* LaWO4 [No. 15], +2% (010) biaxial strain: r2SCAN longest O–X distance (X = first-shell neighbor) 2.254 Å, strain perpendicular to the (010) plane -2.258 %
* C13H10N4O5 [No. 5], under 1 GPa: r²SCAN+D3(BJ) longest O–X distance (X = first-shell neighbor) 1.234 Å, volumetric strain -5.117 %